First-principles data

Task: estimate the r2SCAN meta-GGA result for GeV₄S₈ (110) (I4̄m2, #119) (terminated by 2 S, with 2 S and 2 V beneath, from the bulk band edges).
Answer: ionization energy 5.3 eV

Q: What does r2SCAN meta-GGA give for a (001) slab of magnesium zirconium oxide MgZr₂O₅ (Cmcm, #63) (O-terminated, with ZrO beneath, from the bulk band edges)?
A: The ionization energy is 6.7 eV.

Task: estimate the HSE06 hybrid DFT result for the (110) surface of vacancy-ordered double perovskite Cs2PtCl6 (Fm-3m) (ending in 2 Cl over Cs2PtCl2, from the bulk band edges).
Answer: ionization energy 8.1 eV

Task: estimate the HSE06 hybrid DFT result for a (111̄) slab of lead bismuth vanadium oxide PbBiVO₅ (C2/m, #12) (Pb-terminated, with O beneath, from the bulk band edges).
Answer: ionization energy 6.1 eV